orthorhombic Ba2CuO3 (Immm, No. 71), Bi-on-Cu substitution (BiCu), on 1 of 5 sublattice sites | DFT (PBEsol) (remark: doubtful: the average over energy may be far from the value at the Fermi level itself, and can even change the other way) | average DOS within approximately ±0.4 eV of the Fermi level 0.142 states/eV per atom